* ZnCd3S2Te2 (space group Fmm2): GGA-PBEsol hole conductivity effective mass (directional harmonic mean) 0.175 m0, G_VRH 17.51 GPa, Hill-averaged Young's modulus 47.24 GPa, Poisson's ratio (Voigt–Reuss–Hill average) 0.349, polycrystalline longitudinal sound velocity 3.730 km/s
* BaAu2SnSe4 (space group I222): r²SCAN hole conductivity effective mass (directional harmonic mean) 0.559 m0
* KPbSb (space group P6_3mc): AM05 hole conductivity effective mass (directional harmonic mean) 0.312 m0
* K3HF2 (space group Immm): GGA-PBEsol hole conductivity effective mass (directional harmonic mean) 2.315 m0, G_VRH 15.66 GPa, Hill-averaged Young's modulus 39.11 GPa, Poisson's ratio (Voigt–Reuss–Hill average) 0.248, polycrystalline longitudinal sound velocity 4.596 km/s
* ordered BeCd0.5Zn0.5SeS (space group C2): GGA-PBEsol hole conductivity effective mass (directional harmonic mean) 0.369 m0, G_VRH 34.79 GPa, Hill-averaged Young's modulus 90.23 GPa, Poisson's ratio (Voigt–Reuss–Hill average) 0.297, polycrystalline longitudinal sound velocity 5.157 km/s
* InHfF5 (space group Imm2): GGA-PBEsol hole conductivity effective mass (directional harmonic mean) 1.117 m0
* La4N2Te3 (space group C2/c): r²SCAN+SOC (remark: doubtful) hole conductivity effective mass (directional harmonic mean) 0.968 m0
* MgBeGe2As4 (space group I-4): rVV10 hole conductivity effective mass (directional harmonic mean) 0.112 m0
* CdPbSSe (space group R3m): LDA hole conductivity effective mass (directional harmonic mean) 0.585 m0
* GeHfO3 (space group R3m): vdW-DF-C09 hole conductivity effective mass (directional harmonic mean) 1.454 m0
* TaOBr2I (space group C2/m): HSE06+D3(BJ) hole conductivity effective mass (directional harmonic mean) 1.243 m0, G_VRH 18.91 GPa, Hill-averaged Young's modulus 46.73 GPa, largest normal-mode wavenumber at the simulation cell's Brillouin-zone center 416.6 cm^-1, Poisson's ratio (Voigt–Reuss–Hill average) 0.235
* ordered Al1.5Ga0.5CO (space group Fmm2): SCAN+rVV10 (remark: doubtful) hole conductivity effective mass (directional harmonic mean) 0.584 m0